Calculated properties

polar orthorhombic (Pca21) ZrO2 with Ca on 6.25% of the cation sites and compensating vacancies on 3.12% of the O sites, (111) film at 0% biaxial strain, one quasi-random Zr30Ca2O62 cell, single domain, axis 1 the long one and 3 along the polarization as counted from fluorite
functional: PBEsol
remark: not checked against measurements; the polar phase is strongly distorted
elastic stiffness coefficient c11 (Voigt notation): 318 GPa
elastic stiffness coefficient c22 (Voigt notation): 392 GPa
elastic stiffness coefficient c33 (Voigt notation): 385 GPa
elastic stiffness coefficient c23 (Voigt notation): 130 GPa
elastic stiffness coefficient c13 (Voigt notation): 105 GPa
elastic stiffness coefficient c12 (Voigt notation): 126 GPa

polar o-ZrO2 co-doped on the cation sublattice with La (3.12%) and V (3.12%), zero external stress, one Zr30LaVO64 SQS supercell, one domain, index 1 for the long axis and 3 for the polar axis, pointing along P relative to fluorite
functional: LDA
remark: not checked against measurements
elastic stiffness coefficient c11 (Voigt notation): 336 GPa
elastic stiffness coefficient c22 (Voigt notation): 368 GPa
elastic stiffness coefficient c33 (Voigt notation): 351 GPa
elastic stiffness coefficient c23 (Voigt notation): 126 GPa
elastic stiffness coefficient c13 (Voigt notation): 108 GPa
elastic stiffness coefficient c12 (Voigt notation): 136 GPa

wurtzite-structure Zn0.67Mg0.33O with 12.5% cation-site occupancy by scandium and 6.25% charge-compensating metal-site vacancies, σ = 0, monodomain, single SQS configuration, Zn23Mg16Sc6O48
functional: r2SCAN+rVV10
remark: not checked against measurements
elastic stiffness coefficient c11 (Voigt notation): 168 GPa
elastic stiffness coefficient c12 (Voigt notation): 110 GPa
elastic stiffness coefficient c13 (Voigt notation): 89 GPa
elastic stiffness coefficient c33 (Voigt notation): 65 GPa
elastic stiffness coefficient c44 (Voigt notation): 48 GPa

w-ZnS:Cd with Cd at 16.7% of cation sites, σ = 0, monodomain, single SQS configuration, Zn40Cd8S48
functional: PBEsol
remark: not checked against measurements
elastic stiffness coefficient c11 (Voigt notation): 117 GPa
elastic stiffness coefficient c12 (Voigt notation): 58 GPa
elastic stiffness coefficient c13 (Voigt notation): 47 GPa
elastic stiffness coefficient c33 (Voigt notation): 137 GPa
elastic stiffness coefficient c44 (Voigt notation): 26 GPa

Hf0.5Zr0.5O2 (polar orthorhombic, No. 29) doped with Ta on 12.5% of cation sites and N on 6.25% of anion sites, zero external stress, one Hf14Zr14Ta4O60N4 SQS supercell, one domain, index 1 for the long axis and 3 for the polar axis, pointing along P relative to fluorite
functional: HSE06
remark: not checked against measurements
elastic stiffness coefficient c11 (Voigt notation): 368 GPa
elastic stiffness coefficient c22 (Voigt notation): 423 GPa
elastic stiffness coefficient c33 (Voigt notation): 421 GPa
elastic stiffness coefficient c23 (Voigt notation): 138 GPa
elastic stiffness coefficient c13 (Voigt notation): 104 GPa
elastic stiffness coefficient c12 (Voigt notation): 136 GPa

HfO2 (polar orthorhombic, No. 29) doped with Al on 6.25% of cation sites and H on 3.12% of anion sites, zero external stress, one Hf30Al2O62H2 SQS supercell, one domain, index 1 for the long axis and 3 for the polar axis, pointing along P relative to fluorite
functional: r2SCAN+rVV10
remark: not checked against measurements
elastic stiffness coefficient c11 (Voigt notation): 371 GPa
elastic stiffness coefficient c22 (Voigt notation): 397 GPa
elastic stiffness coefficient c33 (Voigt notation): 385 GPa
elastic stiffness coefficient c23 (Voigt notation): 130 GPa
elastic stiffness coefficient c13 (Voigt notation): 110 GPa
elastic stiffness coefficient c12 (Voigt notation): 143 GPa

polar o-HfO2 co-doped on the cation sublattice with Sc (9.38%) and V (9.38%), zero external stress, one Hf26Sc3V3O64 SQS supercell, one domain, index 1 for the long axis and 3 for the polar axis, pointing along P relative to fluorite
functional: HSE06
remark: not checked against measurements
elastic stiffness coefficient c11 (Voigt notation): 287 GPa
elastic stiffness coefficient c22 (Voigt notation): 361 GPa
elastic stiffness coefficient c33 (Voigt notation): 373 GPa
elastic stiffness coefficient c23 (Voigt notation): 122 GPa
elastic stiffness coefficient c13 (Voigt notation): 73 GPa
elastic stiffness coefficient c12 (Voigt notation): 104 GPa

polar orthorhombic (Pca21) HfO2 with Tm on 6.25% of the cation sites and compensating vacancies on 1.56% of the O sites, stress-free, one quasi-random Hf30Tm2O63 cell, single domain, axis 1 the long one and 3 along the polarization as counted from fluorite
functional: r2SCAN
remark: not checked against measurements
elastic stiffness coefficient c11 (Voigt notation): 370 GPa
elastic stiffness coefficient c22 (Voigt notation): 398 GPa
elastic stiffness coefficient c33 (Voigt notation): 397 GPa
elastic stiffness coefficient c23 (Voigt notation): 130 GPa
elastic stiffness coefficient c13 (Voigt notation): 111 GPa
elastic stiffness coefficient c12 (Voigt notation): 145 GPa

polar orthorhombic (Pca21) Hf0.5Zr0.5O2 with Ho on 18.8% of the cation sites and compensating vacancies on 4.69% of the O sites, zero external stress, one Hf13Zr13Ho6O61 SQS supercell, one domain, index 1 for the long axis and 3 for the polar axis, pointing along P relative to fluorite
functional: HSE06
remark: not checked against measurements; the polar phase is strongly distorted; a more distorted form of the stress-free polar phase is lower
elastic stiffness coefficient c11 (Voigt notation): 313 GPa
elastic stiffness coefficient c22 (Voigt notation): 382 GPa
elastic stiffness coefficient c33 (Voigt notation): 373 GPa
elastic stiffness coefficient c23 (Voigt notation): 128 GPa
elastic stiffness coefficient c13 (Voigt notation): 94 GPa
elastic stiffness coefficient c12 (Voigt notation): 126 GPa

polar orthorhombic (Pca21) Hf0.5Zr0.5O2 with Ho on 12.5% of the cation sites and compensating vacancies on 3.12% of the O sites, zero external stress, one Hf14Zr14Ho4O62 SQS supercell, one domain, index 1 for the long axis and 3 for the polar axis, pointing along P relative to fluorite
functional: r2SCAN
remark: not checked against measurements
elastic stiffness coefficient c11 (Voigt notation): 323 GPa
elastic stiffness coefficient c22 (Voigt notation): 378 GPa
elastic stiffness coefficient c33 (Voigt notation): 382 GPa
elastic stiffness coefficient c23 (Voigt notation): 130 GPa
elastic stiffness coefficient c13 (Voigt notation): 108 GPa
elastic stiffness coefficient c12 (Voigt notation): 138 GPa

polar o-HfO2 co-doped on the cation sublattice with Sr (6.25%) and Mo (6.25%), zero external stress, one Hf28Sr2Mo2O64 SQS supercell, one domain, index 1 for the long axis and 3 for the polar axis, pointing along P relative to fluorite
functional: r2SCAN+rVV10
remark: not checked against measurements
elastic stiffness coefficient c11 (Voigt notation): 323 GPa
elastic stiffness coefficient c22 (Voigt notation): 372 GPa
elastic stiffness coefficient c33 (Voigt notation): 364 GPa
elastic stiffness coefficient c23 (Voigt notation): 122 GPa
elastic stiffness coefficient c13 (Voigt notation): 97 GPa
elastic stiffness coefficient c12 (Voigt notation): 123 GPa

polar orthorhombic (Pca21) HfO2 with Ag on 6.25% of the cation sites and compensating vacancies on 4.69% of the O sites, zero external stress, one Hf30Ag2O61 SQS supercell, one domain, index 1 for the long axis and 3 for the polar axis, pointing along P relative to fluorite
functional: PBEsol
remark: not checked against measurements
elastic stiffness coefficient c11 (Voigt notation): 308 GPa
elastic stiffness coefficient c22 (Voigt notation): 353 GPa
elastic stiffness coefficient c33 (Voigt notation): 370 GPa
elastic stiffness coefficient c23 (Voigt notation): 127 GPa
elastic stiffness coefficient c13 (Voigt notation): 119 GPa
elastic stiffness coefficient c12 (Voigt notation): 140 GPa

polar o-Hf0.5Zr0.5O2 co-doped on the cation sublattice with Al (12.5%) and Mo (6.25%), zero external stress, one Hf13Zr13Al4Mo2O64 SQS supercell, one domain, index 1 for the long axis and 3 for the polar axis, pointing along P relative to fluorite
functional: r2SCAN
remark: not checked against measurements
elastic stiffness coefficient c11 (Voigt notation): 159 GPa
elastic stiffness coefficient c22 (Voigt notation): 345 GPa
elastic stiffness coefficient c33 (Voigt notation): 344 GPa
elastic stiffness coefficient c23 (Voigt notation): 115 GPa
elastic stiffness coefficient c13 (Voigt notation): 31 GPa
elastic stiffness coefficient c12 (Voigt notation): 82 GPa

polar o-HfO2 co-doped on the cation sublattice with Al (6.25%) and W (3.12%), zero external stress, one Hf29Al2WO64 SQS supercell, one domain, index 1 for the long axis and 3 for the polar axis, pointing along P relative to fluorite
functional: r2SCAN
remark: not checked against measurements
elastic stiffness coefficient c11 (Voigt notation): 253 GPa
elastic stiffness coefficient c22 (Voigt notation): 381 GPa
elastic stiffness coefficient c33 (Voigt notation): 385 GPa
elastic stiffness coefficient c23 (Voigt notation): 114 GPa
elastic stiffness coefficient c13 (Voigt notation): 57 GPa
elastic stiffness coefficient c12 (Voigt notation): 86 GPa

polar orthorhombic (Pca21) HfO2 with Y on 12.5% of the cation sites and compensating vacancies on 3.12% of the O sites, (111) film, -2% biaxial strain, Hf28Y4O62 SQS cell, single domain, axis 1 = long axis, axis 3 ∥ P (fluorite reference)
functional: r2SCAN
remark: not checked against measurements
elastic stiffness coefficient c11 (Voigt notation): 383 GPa
elastic stiffness coefficient c22 (Voigt notation): 406 GPa
elastic stiffness coefficient c33 (Voigt notation): 410 GPa
elastic stiffness coefficient c23 (Voigt notation): 145 GPa
elastic stiffness coefficient c13 (Voigt notation): 135 GPa
elastic stiffness coefficient c12 (Voigt notation): 161 GPa

polar orthorhombic (Pca21) Hf0.5Zr0.5O2 with Tb on 18.8% of the cation sites and compensating vacancies on 4.69% of the O sites, zero external stress, one Hf13Zr13Tb6O61 SQS supercell, one domain, index 1 for the long axis and 3 for the polar axis, pointing along P relative to fluorite
functional: r2SCAN
remark: not checked against measurements; the polar phase is strongly distorted; a more distorted form of the stress-free polar phase is lower
elastic stiffness coefficient c11 (Voigt notation): 314 GPa
elastic stiffness coefficient c22 (Voigt notation): 371 GPa
elastic stiffness coefficient c33 (Voigt notation): 364 GPa
elastic stiffness coefficient c23 (Voigt notation): 130 GPa
elastic stiffness coefficient c13 (Voigt notation): 103 GPa
elastic stiffness coefficient c12 (Voigt notation): 130 GPa

polar orthorhombic (Pca21) HfO2 with Y on 3.12% of the cation sites and H on 1.56% of the anion sites, stress-free, one quasi-random Hf31YO63H cell, single domain, axis 1 the long one and 3 along the polarization as counted from fluorite
functional: LDA
remark: not checked against measurements
elastic stiffness coefficient c11 (Voigt notation): 422 GPa
elastic stiffness coefficient c22 (Voigt notation): 412 GPa
elastic stiffness coefficient c33 (Voigt notation): 398 GPa
elastic stiffness coefficient c23 (Voigt notation): 139 GPa
elastic stiffness coefficient c13 (Voigt notation): 134 GPa
elastic stiffness coefficient c12 (Voigt notation): 170 GPa

zinc- and hafnium-codoped wurtzite GaN, with 8.33% and 8.33% of cation sites occupied, respectively, (0001) film, +2% epitaxial strain, one Ga40Zn4Hf4N48 SQS supercell, single-domain state
functional: r2SCAN+rVV10
remark: not checked against measurements
elastic stiffness coefficient c11 (Voigt notation): 301 GPa
elastic stiffness coefficient c12 (Voigt notation): 113 GPa
elastic stiffness coefficient c13 (Voigt notation): 99 GPa
elastic stiffness coefficient c33 (Voigt notation): 299 GPa
elastic stiffness coefficient c44 (Voigt notation): 90 GPa